When a (110) slab of orthorhombic tridymite (SiO2) (space group C2221) (t_film = 13.0 Å) is calculated with SevenNet-0+D3(BJ) (machine-learned potential), the surface energy per unit area is 1.7 J/m2. In experiments on SiO2 (phase not stated), the mean surface energy is 0.287 J/m² (surface free energy in vacuo).